DFT results

With HISS, we obtain for near-interface Si dangling bond (back bonds: 2 N, 1 O) in Si₂N₂O on Si(001) (3.5 Å into the amorphous Si2N2O from interface 1, total charge +1, reaction: among the atoms of Si-H + H on an anion, a step that breaks O-H and forms H-H) (remark: one path at one site in one model; the H2 is bound to the site; the end is hardly a minimum; not checked against measurements) an energy of the final state relative to the neutral dangling bond alone, H2 in the gas and a hole at the valence edge of Si of -0.13 eV. With PBEsol on r2SCAN+rVV10 geometries, we obtain for the layered Ruddlesden-Popper perovskite Ca₂SnO₄ (stress-free, space group Pbca, the ideal Ruddlesden-Popper cell's axes a ≤ b) (remark: this method missed its lab check) an optical permittivity along a of 3.97, an optical permittivity along b of 3.97 and an optical permittivity along c of 3.87. Calculations on SiH2(NEt2)2 adsorbed on hydroxylated anatase TiO2(001), with 4.7 terminal OH per nm² (undissociated, 0.39 molecules/nm²) with ωB97M-V//r2SCAN+rVV10 (remark: not checked against measurements; the real surface's reconstruction is left out; at best metastable, as a reacted form is lower in r2SCAN+rVV10) yield an adsorption energy (negative if bound) of -0.92 eV. With B2GP-PLYP-D3(BJ)//ωB97X-D3(BJ), we obtain for the appearance of I⁺ from gaseous GeClI₂ under electron impact (co-products: GeClI + 2 e⁻) (remark: not checked against measurements) a thermochemical threshold energy at 0 K of 11.26 eV. Calculations on the reaction MoSF₄(g) → MoF₄(g) + S(g) with PBE0-D3(BJ)//ωB97X-D3(BJ) (remark: not checked against measurements) yield a bond dissociation energy at 0 K of 3.64 eV. Calculations on interstitial hydrogen close to the interface between pseudomorphic Al₀.₅Ga₀.₅N and GaN(0001) (interface 1: Ga-face GaN(0001)/Al₀.₅Ga₀.₅N, 5.3 Å into GaN, coordination: 1 N (q = +1), 3 Ga (q = -1)) with r²SCAN (remark: one site in one model; one charge is only metastable; the same calculation in HSE06 missed its lab check) yield a transition level above valence band of GaN (+1/0) of 3.09 eV. With rev-vdW-DF2, we obtain for an ordered monolayer of the carboxylic acid C7H6O2 (R-COOH → RCOO* + H*, R = phenyl, H* on a surface anion) on bare monoclinic WO3(001) (1.84 molecules per nm², 1 per cell) (remark: this kind of calculation missed its lab check; protons moved, so the layer isn't quite the equation's product) a monolayer thickness (from the uncoated surface's top atom to the molecules', not counting H) of 4.0 Å. With r2SCAN+rVV10//rev-vdW-DF2, we obtain for SiI₂(CH₃)₂(ads) on Mo(110) (remark: the same calculation in rev-vdW-DF2 missed its lab check; some starts fell apart, so it may be short-lived) an adsorption energy (negative if bound) of -1.61 eV and a formation energy (against CH4(g), SiH4(g), HI(g) and H2(g)) of -2.80 eV. Calculations on a C-for-N substitution next to a Be-for-Al substitution in wurtzite AlN (trigonal C_3v center, charge q = 0) with RPBE at r2SCAN's lattice yield a mean distance from Be to 3 N neighbours (for the defect's Be) of 1.712 Å and a mean distance from C to 3 Al neighbours (for the defect's C) of 1.929 Å. Calculations on P42/nmc HfO₂ containing 1.56% uncompensated V_O per O site (fully relaxed Hf₃₂O₆₃ supercell) with r2SCAN+rVV10 (remark: not checked against measurements) yield a shortest edge of the pseudocubic cell of 5.043 Å, a middle edge of the pseudocubic cell of 5.044 Å and a longest edge of the pseudocubic cell of 5.171 Å. With DD-r2SCAN, we obtain for a Fe-for-Al substitution in α-Al₂O₃ [R3̄c] (N↑ − N↓ equivalent to 4 μB at q = +1 and 5 μB at q = 0, higher-lying local minimum at q = +1) (remark: from an extrapolated curve; such barriers missed their lab check, and real ones can be far lower) a classical capture barrier from the configuration-coordinate curves (hole capture at charge 0) of 0.03 eV. Calculations on AlHF(ads) on Ru(0001) with RPBE//rev-vdW-DF2 (remark: the same calculation in rev-vdW-DF2 missed its lab check) yield a formation energy (against Al(s) and HF(g)) of -2.90 eV. Calculations on the reaction N-H* + Hf(NO3)4 → N-Hf(NO3)3* + HNO3 at a full inhibitor layer of acetylacetone (enol) (bound by Hacac + NH2* → C5H7O2* + NH3; 3.4 per nm²), less one molecule per cell, on amorphous Si3N4 with 4.3 NH2 and 4.3 NH per nm² (1.16 nm² cell) with optB88-vdW//r2SCAN+rVV10 (remark: not checked against measurements; its edge-sharing tetrahedra may be unusually reactive; one patch of a glass that a learned potential made; the slab has a lower form) yield a reaction energy (from the separated reactants to the separated products) of 0.55 eV. Calculations on SrPdIn intermetallic [Pnma] (after r2SCAN structural relaxation, unit cell with b < a < c) with HSE yield a product ρλ of resistivity and mean free path (constant mean free path, along a) of 24.6 ×10⁻¹⁶ Ω m², a product ρλ of resistivity and mean free path (constant mean free path, along b) of 12.0 ×10⁻¹⁶ Ω m², a product ρλ of resistivity and mean free path (constant mean free path, along c) of 33.5 ×10⁻¹⁶ Ω m² and a product ρλ of resistivity and mean free path (constant mean free path, from the conductivity's mean over directions) of 19.5 ×10⁻¹⁶ Ω m². With PBE0-D3(BJ)//ωB97X-D3(BJ), we obtain for the gas-phase dissociative ionization e⁻ + CF3C≡CF → C3F3⁺ + F + 2 e⁻ (parent molecule: tetrafluoropropyne) a thermochemical threshold energy at 0 K of 12.86 eV. Calculations on a freestanding Hf₀.₅Zr₀.₅O₂ membrane with (110) faces and 6 cation layers, derived from the tetragonal P42/nmc polymorph (indexing basis (a, b, c) = (3.6, 3.6, 5.2) Å, interleaved Hf and Zr planes, ε∥ = -1.5% (biaxial), both faces bare) with HSE06 on r2SCAN+rVV10 geometries (remark: not checked against measurements; it may have no barrier to the lower form; only metastable) yield a surface energy (mean of both faces, relative to the equally strained crystal) of 1.70 J/m², an energy relative to the bulk monoclinic (P21/c) phase without strain of 596.1 meV per cation and a magnitude of the difference between its faces' vacuum levels of 0.01 eV.